{"compound": "WMo2S4TeSe", "system": "2D sheet", "method": "rSCAN", "remark": "doubtful", "CBM depth below vacuum [eV]": 3.66}
{"compound": "CsCl-type CsI", "space_group": "Pm-3m", "system": "(110) surface, 16.5 Å film", "method": "PBE+D3(BJ)", "CBM depth below vacuum [eV]": 1.60, "measured": "CsI (Pm-3m): electron affinity 0.1 eV"}
{"compound": "trigonal GaAlSb2(11-20) surface", "space_group": "#156", "system": "4.4 Å film", "method": "PBE0@PBE", "CBM depth below vacuum [eV]": 3.21}
{"compound": "3C-SiC", "space_group": "F-43m", "system": "(110) surface, 6.2 Å film, hydrogen-capped", "method": "optB88-vdW", "CBM depth below vacuum [eV]": 2.72}
{"compound": "WZ indium monophosphide(11-20) surface", "system": "4.2 Å film", "method": "DFT-PBE", "CBM depth below vacuum [eV]": 3.54, "measured": "InP (cubic, F-43m): electron affinity 4.4 eV"}
{"compound": "tetragonal Hg5Se4Te(1 0 0) surface", "space_group": "#119", "system": "4.4 Å film", "method": "DFT-PBEsol", "CBM depth below vacuum [eV]": 4.18}
{"compound": "rock-salt RbH", "space_group": "Fm-3m", "system": "(110) surface, 8.4 Å film", "method": "optB86b-vdW", "CBM depth below vacuum [eV]": 1.42}
{"compound": "tetragonal CdZn2S3(1 0 0) surface", "space_group": "#119", "system": "3.9 Å film", "method": "DFT-PBE", "CBM depth below vacuum [eV]": 3.62}